Calculated properties

ZrHfSiGeO8 [#82] was studied in DFT-LDA (remark: doubtful: it includes the strain energy of another functional's geometry), where its energy of mixing from HfZrGe2O8 and HfZrSi2O8 in the I-4 structure equals 5.779 meV/atom.